First-principles data

| formula | symmetry | system | functional | result |
|---|---|---|---|---|
| Ba₃Fe₂RhO₉ | P6₃mc, No. 186 | - | r²SCAN+U | B/G 1.93; vl 5.73 km s⁻¹; speed of sound (transverse waves) 3.17 km s⁻¹; average acoustic velocity 3.54 km s⁻¹; Debye temperature (ΘD) 443 K; theoretical minimum κL 1.2 W/m·K |
| RuOsSb₄ | P2/m, No. 10 | Sb-121 Moessbauer spectrometry | DFT-r2SCAN | average isomer shift relative to InSb 0.19 mm/s |